Computed values

anti-Ruddlesden-Popper Ca4OSb2, V_Ca^0 defect, Ca-rich growth conditions, 4c site at fractional coordinates (0, 0.5, 0) | r²SCAN+rVV10 | formation energy E_f 3.7 eV
ordered ZnSe0.5S0.5 (P3m1, no. 156), V_S^0 defect, μ_S at the S-rich limit | r²SCAN | formation energy E_f 4.1 eV